Computed values

NaBaPdH3 (P6_3/mmc, No. 194) by GW (G0W0@r²SCAN) → computed Eg 2.69 eV
In3SnSe6 (P2_1/m, No. 11) by HSE06 → computed Eg 0.00 eV